First-principles data

- La3AlSn (C2/m): r2SCAN total magnetic moment per atom 0.23 Bohr magnetons per atom
- Cs₄ThNp₃Se₈ (R3̄m, rhombohedral): r2SCAN+rVV10 total magnetic moment per atom 0.81 Bohr magnetons per atom